Computed values

With MACE-MPA-0 (machine-learned potential), we obtain for AgSb3O6 (P2/m) a volume per atom of 15.8 Å³/atom.